Simulation summary

a-InGaZnO (In:Ga:Zn = 1:2:1), Ga atom (bonded to 6 O; 3.44 Å from the defect) at an O vacancy holding two H (charge 0; as two H on metals; the missing O was bonded to 2 Ga and 1 Zn; nearest metals Zn at 1.7 Å, Ga at 1.9 Å, Ga at 2.1 Å, Ga at 3.1 Å and Zn at 3.3 Å) by r2SCAN meta-GGA (remark: such values missed their lab check; a learned potential made the glass) -> ⁷¹Ga quadrupolar coupling constant C_Q -10.1 MHz, η (EFG) 0.29
a-InGaZnO (In:Ga:Zn = 2:1:2), Ga atom (bonded to 4 O at 1.84 to 1.90 Å), undefected host, quenched structure no. 5 by r2SCAN with semicore states (remark: such values missed their lab check; a learned potential made the glass) -> ⁷¹Ga quadrupolar coupling constant C_Q 25.4 MHz
indium gallium oxide (amorphous, 1 In per 5 Ga), Ga atom (neighbours O at 1.84, 1.85 and 1.88 Å; H at 1.66 Å; nearest metal Ga at 3.10 Å; 1.66 Å from the defect) at an O vacancy holding one H (charge +1; as H on metal; the missing O was bonded to 3 Ga; nearest metals Ga at 1.7 Å, Ga at 2.1 Å, Ga at 2.2 Å, Ga at 3.4 Å and Ga at 3.6 Å) by HSE06 on r2SCAN geometries (remark: such values missed their lab check; a learned potential made the glass; the structure isn't a minimum in HSE06) -> ⁷¹Ga quadrupolar coupling constant C_Q -16.9 MHz, η (EFG) 0.68
indium gallium oxide (amorphous, 1 In per 2 Ga), Ga atom (bonded to 4 O at 1.78 to 1.89 Å), undefected host, quenched structure no. 8 by r2SCAN with semicore states (remark: such values missed their lab check; a learned potential made the glass) -> ⁷¹Ga quadrupolar coupling constant C_Q -18.3 MHz
a-InGaZnO (In:Ga:Zn = 1:1:2), Ga atom (bonded to 5 O at 1.87 to 2.06 Å), undefected host, quenched structure no. 8 by LAK on r2SCAN geometries (remark: such values missed their lab check; a learned potential made the glass) -> ⁷¹Ga quadrupolar coupling constant C_Q -5.0 MHz
amorphous InGaZnO4 quenched at 3 K/ps, Ga atom (bonded to 4 O; 3.83 Å from the defect) at an O vacancy holding one H (charge -1; as H on metal; the missing O was bonded to 2 In and 1 Zn; nearest metals In at 1.8 Å, In at 1.9 Å, Zn at 2.2 Å, Ga at 3.3 Å and Zn at 3.5 Å) by LAK on r2SCAN geometries (remark: such values missed their lab check; a learned potential made the glass; it may ionize in a larger cell; metals trap two of the electrons, and in HSE06 such forms are almost never as stable as charge +1) -> ⁷¹Ga quadrupolar coupling constant C_Q -26.1 MHz
amorphous In-Ga-Zn oxide (In:Ga:Zn = 1:3:2), Ga atom (bonded to 4 O; 2.67 Å from the defect) at interstitial H (charge -1; as a hydroxyl; nearest metals Zn at 2.6 Å, Zn at 2.7 Å, Ga at 2.7 Å, In at 2.8 Å and Ga at 2.9 Å) by HSE06 on r2SCAN geometries (remark: such values missed their lab check; a learned potential made the glass; metals trap two of the electrons, and in HSE06 such forms are almost never as stable as charge +1) -> ⁷¹Ga quadrupolar coupling constant C_Q 14.1 MHz
amorphous Ga-Zn oxide (Ga:Zn = 5:1), Ga atom (bonded to 4 O; 3.32 Å from the defect) at interstitial H (charge +1; as a hydroxyl; nearest metals Ga at 2.3 Å, Ga at 2.3 Å, Ga at 2.5 Å, Ga at 3.3 Å and Ga at 3.3 Å) by LAK on r2SCAN geometries (remark: such values missed their lab check; a learned potential made the glass) -> ⁷¹Ga quadrupolar coupling constant C_Q 37.1 MHz
amorphous In-Ga-Zn oxide (In:Ga:Zn = 2:3:1), Ga atom (bonded to 5 O; 3.56 Å from the defect) at an O vacancy holding two H (charge +2; as one H on metal and a hydroxyl; the missing O was bonded to 1 In, 2 Ga and 1 Zn; nearest metals Ga at 1.8 Å, Ga at 2.3 Å, In at 2.4 Å, Zn at 2.8 Å and Ga at 3.4 Å) by r2SCAN meta-GGA (remark: such values missed their lab check; a learned potential made the glass) -> ⁷¹Ga quadrupolar coupling constant C_Q 12.8 MHz, η (EFG) 0.59
a-InGaZnO (In:Ga:Zn = 1:4:1), Ga atom (bonded to 4 O; 3.86 Å from the defect) at an O vacancy (charge +2; the missing O was bonded to 2 In and 1 Ga; nearest metals In at 2.3 Å, Ga at 2.7 Å, In at 2.8 Å, Ga at 3.1 Å and Ga at 3.3 Å) by LAK on r2SCAN geometries (remark: such values missed their lab check; a learned potential made the glass) -> ⁷¹Ga quadrupolar coupling constant C_Q -14.0 MHz
gallium zinc oxide (amorphous, 2 Ga per 1 Zn), Ga atom (bonded to 4 O; 2.67 Å from the defect) at interstitial H (charge +1; as a hydroxyl; nearest metals Zn at 2.4 Å, Ga at 2.4 Å, Ga at 2.5 Å, Zn at 2.6 Å and Ga at 2.7 Å) by LAK on r2SCAN geometries (remark: such values missed their lab check; a learned potential made the glass; the sign means little, as η is near 1) -> ⁷¹Ga quadrupolar coupling constant C_Q -10.8 MHz
amorphous Ga-Zn oxide (Ga:Zn = 1:1), Ga atom (bonded to 5 O; 3.54 Å from the defect) at interstitial H (charge +1; as a hydroxyl; nearest metals Ga at 2.4 Å, Zn at 2.4 Å, Ga at 2.7 Å, Ga at 2.7 Å and Zn at 2.9 Å) by LAK on r2SCAN geometries (remark: such values missed their lab check; a learned potential made the glass; includes a lasting rearrangement of the glass) -> ⁷¹Ga quadrupolar coupling constant C_Q 24.8 MHz